Calculated properties

compound  space group  theory  result
HfMnB4  Cmmm, orthorhombic  DFT (PBE)  energy of formation -0.68 eV per atom
bismuth telluride iodide  P-3m1, trigonal  HSE06 with spin-orbit coupling  band gap by HSE06 with spin-orbit coupling 0.06 eV; inversion energy by HSE06 (negative if inverted) 0.06 eV; topological band gap by HSE06 0.00 eV
PrNiO3  R-3c  r2SCAN meta-GGA  energy of formation -2.44 eV per atom
CaGaSiN3  Cc, monoclinic  an optimally tuned hybrid (PBE-based, with a spin-orbit correction)  calculated excess of the least direct gap over the band gap, by the optimally tuned hybrid 0.12 eV